Computed values

Crystal; Case; Functional; Remark; Ratio of linear lattice strain to dopant concentration, ε/N [Å^3]; Computed strain-induced band-gap shift (dopant lattice strain only) [eV]
As-site-doped InAs (F-43m) with 5.6×10²⁰ Cl atoms per cm³ (3.12% of that sublattice); periodic array of neutral dopants, at the undoped r2SCAN+rVV10 lattice, site symmetry mm2; DFT (r2SCAN); "not checked against measurements; the host is distorted throughout the cell"; -0.40; 0.004